Computed values

* InGa2AlP4 (space group Amm2, no. 38), (100) biaxial strain, ε∥ = -3%, ε⊥ = 0: HSE06@PBE calculated smallest direct gap 1.873 eV
* CdHgZnTe3 (space group P3m1, no. 156): GGA-PBE lattice constant a 4.580 Å, lattice constant c 11.27 Å, density 6.173 g/cm³, mean distance to the nearest neighbour 2.776 Å